Calculations on the band of the O-H stretch of hydrogen-bonded OH bonded to Si (the lower in wavenumber of 2 such; one mode per cell) at the reacting site after the step O-SiMe3* + ZrCp(NMe2)3 → O-Zr(C5H5)(NMe2)2* + SiMe3(NMe2) (earlier: SiMe3(NMe2) binds at O-H and loses NMe2 as HNMe2) on hydroxylated α-cristobalite SiO2(101) (single silanols, 4.9 OH/nm²) (supercell cross-section 1.6 nm²) with rev-vdW-DF2 (remark: such values missed their lab check in r2SCAN+rVV10; the product may have lower forms) yield a harmonic wavenumber of 2393 cm-1.